Task: estimate the r²SCAN result for Ni2Sn5 (I4/m).
Answer: formation enthalpy -0.07 eV per atom